Simulation summary

crystal & case & theory & remark & result \\
\hline
O vacancy near the amorphous SiO$_2$/amorphous InGaZnO$_4$ interface (model 2) & 1.8 Å into the amorphous SiO2 from interface 1, total charge 0, reaction: Si-Si + HF → Si-F + H-Si & r2SCAN + transition-state theory with a kT/h prefactor & one path at one site in one model; may include a change elsewhere in the stack; not checked against measurements & log10 of the zero-point-corrected reverse rate per second (at 125 °C) -35.1; log10 of the zero-point-corrected reverse rate per second (at 400 °C) -15.2 \\
dehydrated a-SiO$_2$ (strained, exposed Si sites, 1.4 free OH nm⁻²) & C atom (in C2F3O2; bonded to 2 O and C) of reacted CF3COOH (split into C2F3O2 (on Si) and H (on O)), coverage 0.69 per nm² & r2SCAN ΔSCF on r2SCAN+rVV10 geometries & its lab check passed, but had no case like this; one small patch, and a learned potential made the glass; the surface is metastable, as it has a lower form; other products may be lower; less sure, as electrons probably drifted into a level that the hole pulls down & core-level C 1s binding energy (from the vacuum level of the adsorbate-free surface, calibrated to one measured line) 295.73 eV \\
the gas-phase reaction TiCpCl3 → TiCpCl2 + Cl & - & optB88-vdW//PBE0-D3(BJ) & not checked against measurements & reaction enthalpy at 298 K 384.3 kJ/mol \\
Br-covered Mo(110) at a coverage of 10.7 Br atoms/nm², starting from the clean surface & 0.84 nm² cell & r2SCAN+rVV10 & - & mean Bader charge (added Br bonded to 3 Mo) -0.41 e; mean Br-Mo bond length (added Br bonded to 3 Mo) 2.584 Å \\
gaseous CrO2F2⁺ & doublet, cation of: difluorodioxochromium & ωB97X-D3(BJ) & - & Cr-O distance (center to ligand) 1.583 Å; Cr-F distance (center to ligand) 1.648 Å; F-Cr-F angle 115 degrees; F-Cr-O angle 111 degrees; O-Cr-O angle 97 degrees \\
SiCl$_2$F* dissociation to SiCl$_2$* + F* on Si-terminated PtSi(011) (cell axes ordered b < a < c) & - & optB88-vdW//rev-vdW-DF2 & the same calculation in rev-vdW-DF2 missed its lab check & activation barrier from the adsorbed reactant 0.65 eV \\
beta-ZrF$_4$ ($\bar{1}$11) & ligand transfer F* + Sn(acac)2 → acac* + SnF(acac), which hands acac to a top Zr atom (originally bonded to 6 F), 1.80 nm² cell & rev-vdW-DF2//r2SCAN+rVV10 & r2SCAN+rVV10 missed its lab check on barriers; a lower path may exist; no saddle was found & overall barrier (largest rise from any state to a later one, desorption included) 1.12 eV \\
InGaZnO$_4$ (amorphous, low density, 5.24 g/cm³) & O atom (bonded to 1 Ga and 2 Zn; 2.54 Å from the defect) at an O vacancy (charge 0; the missing O was bonded to 2 Ga and 1 Zn; nearest metals Ga at 1.4 Å, Ga at 1.6 Å, Zn at 2.2 Å, Ga at 3.3 Å and In at 3.3 Å) & r²SCAN & not checked against measurements; a learned potential made the glass; with the core hole its sign may differ & initial-state O 1s binding-energy shift (relative to its element's mean in the defect-free film) -0.06 eV; initial-state O 1s binding-energy shift (relative to the same atom without the defect) 0.14 eV \\